Computed values

We ran r²SCAN on V on W's site in W2C (P-31m) (remark: not checked against measurements) and found that its V impurity formation energy, referenced to bulk V and bulk W is -1.17 eV.
When a H_{i} center in O4SnZn2 (P4122) is calculated with r²SCAN, the d_NN(H–O) at q = +1 is 0.99 Å.
We ran ωB97M-V/SMD//B3LYP-D4 on the third transition state in the aqueous cleavage of the Si-O bond of Si(OH)-O at a corner of the cube Si8O12, whose other corners bear H (a cluster model of SiO2) by acid hydrolysis with H3O⁺ (3 further explicit waters, etchant at 1 mol/L, associative path; at this point: Si-O breaks) and found that its WBI(Si–O_leaving) is 0.23, its intrinsic atomic orbital (IAO) charge on the Si center is 1.92 e and its net atomic charge of the leaving O from IAO population analysis is -0.85 e.
When adsorbed atomic N on the (111) surface of Ir (Fm-3m) (unreconstructed vicinal (332), close-packed B-type steps (triangular microfacet), terrace width 12.5 Å, one N per 8.1 Å of step length, N at a step site bound to 2 step-edge Ir) is calculated with r²SCAN+rVV10 on rescaled PBEsol geometries (remark: not checked against measurements), the E − E(most stable terrace site) is -0.43 eV.
We ran optB88-vdW//rev-vdW-DF2 on CoCl on Al/Co-terminated CoAl(110) with 14.3 preadsorbed Al atoms/nm² (slab area 0.91 × 10⁻¹⁴ cm² per cell) (remark: the same calculation in rev-vdW-DF2 missed its lab check on clean surfaces; the surface itself rearranges; an adsorbed state may be short-lived; the program warned about an electronic state) and found that its ΔE_ads relative to the clean surface (positive = weaker adsorption) is -0.79 eV.
When the transition state of the gas-phase protolysis Ti(CH3)2Cp2 + N2H4 → Ti(NH2NH)(CH3)2Cp + CpH (singlet PES) is calculated with ωB97X-D3(BJ), the absolute value of the imaginary frequency is 1426 cm^-1 and the sum of Hirshfeld atomic charges Σq over the fragment from reactant 1 is -0.26 e.
We ran RPBE//r²SCAN+rVV10 on the etch step *HfBr3 + HBr(g) → *HfBr3-Br + H (on 1 O), where Br is shared with Hf and Hf (HBr splitting its H-Br bond; once the site has reacted with 3 HBr) on a-HfO2 surface, no adsorbates (periodic surface cell, 1.19 nm² in area) (remark: not checked against measurements; a higher saddle may lie on the way; a lower path may exist; a surface atom is also pulled from its site; one patch of a glass that a learned potential made; the saddle covers only a later part of the step; the saddle may be that of another motion) and found that its E_TS − E_IS is 0.00 eV, its transition-state energy relative to the separated reactants is -0.97 eV and its effective barrier, defined as the largest rise from any state to a later state is 0.12 eV.
When a free-standing (001) film of 6 cation layers cut from monoclinic (P21/c) HfO2 (2×1 cell, bare, doped with 2 In for Hf and 1 O vacancy per 53 Å² cell, dopants in the middle layers) is calculated with r²SCAN+rVV10 (remark: not checked against measurements), the mean In ECoN is 5.6, the mean In bond distance is 2.150 Å, the mean Bader charge q_B of indium is 1.94 e, the minimum In–In separation is 3.87 Å, the minimum distance between In and the oxygen vacancy is 2.12 Å and the mean Δ(bond vector) far from dopants is 0.04 Å.
We ran HSE06 ΔSCF on r²SCAN+rVV10 geometries on a C atom (in C5H7O2; bonded to 3 H and C; one of 2 alike) of reacted acetylacetone (enol) (split into C5H7O2 (on N and Si) and H (on N)) on bare β-Si3N4(0001) (coverage 0.67 per nm²) (remark: not checked against measurements; the surface is metastable, as it has a lower form; other products may be lower) and found that its core-level shift of C 1s with respect to the C bonded to 3 H and C in gaseous acetylacetone, averaged over 2 such atoms is -1.01 eV.
We ran rev-vdW-DF2 on the band of the bend of GeH bonded to three Si (2 modes per cell) at the reacting site after the step SiH2Cl2(g) → SiHCl2* + H* (at neighbouring atoms of two dimers in one row (bare Ge and bare Ge)) on clean Si(001)-(2×1) surface (computational cell 2.4 nm² in area) (remark: not checked against measurements; the product may have lower forms) and found that its integrated IR absorption intensity per cell, polarised along the surface normal is 0.0 km/mol.
We ran PBE0-D3(BJ)//ωB97X-D3(BJ) on the gas-phase abstraction SiH(N(CH3)2)3 + O → SiH(N(CH2)(CH3))(N(CH3)2)2 + OH (remark: the same calculation in ωB97M-V missed its lab check on activation energies) and found that its activation enthalpy at 298 K relative to the separated reactants on the triplet surface is -20.5 kJ/mol.
We ran HSE06-D3(BJ)//r²SCAN+rVV10 on a neutral In atom on Si's site in H-saturated Si(001)-(2×1) with in-plane strain ε_xx = ε_yy = −3.0% (simulation box cross-sectional area: 2.22 nm2) (remark: its k-points omit Γ, so the gap may be too wide) and found that its theoretical gap of the thin slab with its surface states (with In in the top atomic layer, without that site's H) is 1.45 eV, its highest occupied level of the slab (with In in the top atomic layer, without that site's H, relative to vacuum) is -4.93 eV and its lowest unoccupied level of the slab (with In in the top atomic layer, without that site's H, relative to vacuum) is -3.48 eV.